Simulation summary

SnNiLiO4 [Imma] by r2SCAN+U => net spin moment 0.14 μB per atom
AgBSe2 [C2] by HSE06, on the structure from r2SCAN+rVV10 => high-frequency dielectric constant (HSE06) 7.55
ZnHg2Te3 [Cc], temperature: 300 by DFT-PBEsol (remark: without scattering by electrons) => largest principal value of the PBEsol BTE lattice thermal conductivity tensor at 300 K 1.37 W m⁻¹ K⁻¹, orientation-averaged κph at 300 K with all elements monoisotopic, from PBEsol Boltzmann transport 1.29 W m⁻¹ K⁻¹, PBEsol lattice thermal conductivity κa at T = 300 K from the Peierls–Boltzmann equation 1.36 W m⁻¹ K⁻¹, lattice thermal conductivity along the b axis at 300 K from the Boltzmann transport equation with PBEsol 1.16 W m⁻¹ K⁻¹, phonon contribution to the thermal conductivity along c at 300 K (Peierls–Boltzmann equation, GGA-PBEsol) 1.32 W m⁻¹ K⁻¹
Al2MgGeN4 [Pmn21] by DD-r2SCANH with spin-orbit coupling => DD-r²SCANH Eg(min. direct) − Eg(fundamental) 0.00 eV
CoTlF5 [C2/c] by DFT (r2SCAN) => largest atom-resolved magnetic moment 2.58 μ_B, magnetization 0.00 T, energy gain of the FM state over the most stable alternative spin configuration -18 meV per magnetic atom
famatinite Cu3SbS4 [I-42m], (102) surface by DFT (r2SCAN) => workfunction 5.38 eV
CuBiO2 [P21/m] by an optimally tuned hybrid with spin-orbit coupling => theoretical energy gap 2.13 eV
SrHfGeO5 [C2/c] by hybrid DFT (HSE06) => theoretical minimum direct band gap 5.51 eV
cubic copper diselenide by phonons alone in r2SCAN, at 300 K => r2SCAN electron mean free path at 300 K 3.4 nm
Bi2Ba4O(110) surface [I4mm] by r2SCAN+rVV10 => surface formation energy 0.58 J/m2
Sc6Bi5Te [P-62m] by DFT (r2SCAN) => mean atomic volume 27.4 A^3/atom
TiHf4C5 [I4/m] by the bands' velocities (r2SCAN, with PBEsol's spin-orbit correction) => ħω_p (r²SCAN) 3.35 eV
Ag3Pt [Pm-3m] by linear response in r2SCAN => electron-phonon coupling constant 0.12
double perovskite strontium yttrium tantalate(001) surface by DFT (r2SCAN) => surface formation energy 1.21 J/m2
BiO5P [P212121] by hybrid DFT (HSE06) => theoretical energy gap 2.42 eV
hexagonal lanthanum oxysulfide by hybrid DFT (HSE06) => aa component of the lattice thermal conductivity tensor at 300 K (phonon Boltzmann equation, DFT-HSE06) 11.27 W m⁻¹ K⁻¹, κL along b at 300 K (BTE, HSE06) 11.27 W m⁻¹ K⁻¹, c-axis κl at T = 300 K obtained by solving the BTE at the HSE06 level 7.94 W m⁻¹ K⁻¹, mean free path above which phonons carry half of the heat at 300 K (Boltzmann transport, HSE06) 67.4 nm, isotopically pure mean κL at 300 K (HSE06, BTE) 10.18 W m⁻¹ K⁻¹, 4ph share of heat-carrying phonon scattering at T = 300 K in HSE06 4 % [experiment: thermal conductivity = 0.05 W/(cm K), or 5 W/(m K) (hexagonal, single crystal)]